Calculated properties

amorphous Si93Zr7 oxynitride with 93% N by r²SCAN+rVV10 (remark: a learned potential made the glass) → mass density 3.271 g/cm^3, Young's modulus (Y) 242 GPa, average coordination number of the cations 4.15, mean bond distance 1.784 Å, energy of formation ΔE$_f$ -1.23 eV per atom